Calculated properties

Hf2PdN in P63/mmc
functional: HISS
computed bandgap energy: 0.00 eV

Li3Tl2Br5 in C2/m, +0.5% biaxial strain in the (001) plane
functional: optB88-vdW
E(ε) − E(0): 0.167 meV per atom
average in-plane stress (σ_xx + σ_yy)/2 (tensile > 0): 0.191 GPa

BaSrCuGe in R3m
functional: optB88-vdW
DOS near E_F (about ±0.2 eV): 0.816 states/eV per atom
mean carrier speed at the Fermi energy: 2.703 10⁵ m/s

RbO2Cl in Cmcm, -1% isotropic strain within the (001) plane
functional: r2SCAN+D4
static ε_r: 5.3

Ni2SeO in Fmmm
functional: AM05
remark: doubtful: the cell and its end members may not have kept one structure
mixing enthalpy with respect to P42/mmc NiO and P42/mmc NiSe: 246.9 meV per atom

LaThN2I in P21/m
functional: HSE06 hybrid DFT
a-axis length: 7.559 Å
b: 4.292 Å
unit-cell parameter c: 8.324 Å
theoretical density: 6.714 g/cc
mean NN distance: 2.551 Å
lattice parameter β (conventional cell): 105.6 deg

TiNbMn2 in P4/mmm
functional: DFT (PBEsol)
net magnetization: 0.09 μ_B/atom

CaLa2Zn in P4/mmm
functional: mBEEF
cell volume per atom: 34.0 A^3/atom

MgCdZn3S5 in R3m
functional: DD-RSH-CAM
computed smallest valence-to-conduction band gap at the same k-point: 3.520 eV

CdPb2SeTe2 in I-4m2
functional: TASK
remark: doubtful
orientationally averaged effective hole mass (harmonic average): 1.441 mₑ

Bi2AsPSe8 in P1
functional: vdW-DF3-opt2
computed bandgap energy: 0.31 eV

rock-salt NbC in Fm-3m, +2.25% uniaxial strain along [111], other dimensions held
functional: MEAM (force field)
minimum optical phonon frequency ω_min at the Γ point (imaginary modes negative): 507.1 cm-1

Se2I in C2/m
functional: M06-SX
computed smallest valence-to-conduction band gap at the same k-point: 1.825 eV

Ga2Te5 in I4/m, [100] axis strained uniaxially by +1.5%
functional: HSE06 hybrid DFT
remark: without LO-TO splitting
highest phonon wavenumber at q = 0 (without LO–TO splitting): 237 cm-1

MgGa2Te4 in I-4
functional: SOGGA
orientationally averaged effective hole mass (harmonic average): 0.294 mₑ

SnSi3O8 in Cmmm
functional: DFT (PBEsol)
remark: without LO-TO splitting
highest phonon wavenumber at q = 0 (without LO–TO splitting): 893 cm-1